Simulation summary

Na3POSe3 (space group Cmc21) by r2SCAN shifted to the HSE06 gap => direct absorption edge (α = 1 μm⁻¹) 3.29 eV, calculated offset of the absorption onset above the band gap 0.29 eV, direct absorption edge (α = 10 μm⁻¹) 3.70 eV, direct absorption coefficient at 589 nm 0.00 per μm, limiting efficiency of a 0.5-micrometre-thick solar cell based on the direct absorption spectrum 2.2 %
orthorhombic C8H6Br2O (space group P2_12_12_1) by r2SCAN+rVV10 shifted to the HSE06 gap => direct absorption edge (α = 1 μm⁻¹) 4.12 eV, calculated offset of the absorption onset above the band gap 0.00 eV, direct absorption edge (α = 10 μm⁻¹) 4.13 eV, direct absorption coefficient at 589 nm 0.00 per μm, limiting efficiency of a 0.5-micrometre-thick solar cell based on the direct absorption spectrum 0.0 %
monoclinic Nd7S6Cl9 (space group P2/c) by r2SCAN+rVV10 shifted to the HSE06 gap (remark: 4f levels left out) => direct absorption edge (α = 1 μm⁻¹) 3.29 eV, calculated offset of the absorption onset above the band gap 0.31 eV, direct absorption edge (α = 10 μm⁻¹) 4.18 eV, direct absorption coefficient at 589 nm 0.00 per μm, limiting efficiency of a 0.5-micrometre-thick solar cell based on the direct absorption spectrum 2.0 %
monoclinic Mg10TiSnO8(BO3)4 (space group C2/m) by r2SCAN shifted to the HSE06 gap => direct absorption edge (α = 1 μm⁻¹) 5.27 eV, calculated offset of the absorption onset above the band gap 0.05 eV, direct absorption edge (α = 10 μm⁻¹) 5.63 eV, direct absorption coefficient at 589 nm 0.00 per μm, limiting efficiency of a 0.5-micrometre-thick solar cell based on the direct absorption spectrum 0.0 %
Ac2CdCl8 (space group C2/m) by r2SCAN+rVV10 shifted to the HSE06 gap => direct absorption edge (α = 1 μm⁻¹) 5.19 eV, calculated offset of the absorption onset above the band gap 0.10 eV, direct absorption edge (α = 10 μm⁻¹) 6.07 eV, direct absorption coefficient at 589 nm 0.00 per μm, limiting efficiency of a 0.5-micrometre-thick solar cell based on the direct absorption spectrum 0.0 %
Rb3LaCe2Se6 (space group C2/m) by r2SCAN+rVV10 shifted to the HSE06 gap => direct absorption edge (α = 1 μm⁻¹) 3.24 eV, calculated offset of the absorption onset above the band gap 0.22 eV, direct absorption edge (α = 10 μm⁻¹) 5.08 eV, direct absorption coefficient at 589 nm 0.00 per μm, limiting efficiency of a 0.5-micrometre-thick solar cell based on the direct absorption spectrum 1.4 %
monoclinic C8H12Ag2N4O6S (space group C2/c) by r2SCAN+rVV10 shifted to the HSE06 gap => direct absorption edge (α = 1 μm⁻¹) 2.79 eV, calculated offset of the absorption onset above the band gap 0.14 eV, direct absorption edge (α = 10 μm⁻¹) 4.76 eV, direct absorption coefficient at 589 nm 0.00 per μm, limiting efficiency of a 0.5-micrometre-thick solar cell based on the direct absorption spectrum 6.0 %
monoclinic ScO2 (scandium dioxide) (space group C2/m) by r2SCAN shifted to the HSE06 gap => direct absorption edge (α = 1 μm⁻¹) 5.49 eV, calculated offset of the absorption onset above the band gap 0.18 eV, direct absorption edge (α = 10 μm⁻¹) 6.00 eV, direct absorption coefficient at 589 nm 0.00 per μm, limiting efficiency of a 0.5-micrometre-thick solar cell based on the direct absorption spectrum 0.0 %